At the PET-OMat-S (machine-learned potential) level, Ni on the Nb site (Ni_Nb) in Cr3Si-type Nb3Si (substitution level 1/24) shows a substitution energy of 0.5 eV.
According to r2SCAN+SOC, a (1 1 0)-oriented intermetallic TaCu2Zn3 surface in P4/mmm (8.0 Å thick) has an E_vac − EF of 4.4 eV.
According to r2SCAN, a (1 0 0)-oriented intermetallic V3Ru4Ni surface in I4/mmm (6.3 Å thick) has a near-Fermi-level density of states (DOS, window half-width ≈ 0.2 eV) of 1.095 states/eV per atom.
According to r2SCAN+D3(BJ), TaNbMoS5Se in P1 has an E_form of -1.1 eV per atom.